Computed values

## Ca4GeO8Si in Cmmm, No. 65
PBE0 results
remark: doubtful: it includes the strain energy of another functional's geometry
alloy formation enthalpy from the I4/mmm parent compounds Ca2SiO4 and Ca2GeO4: 0.796 meV/atom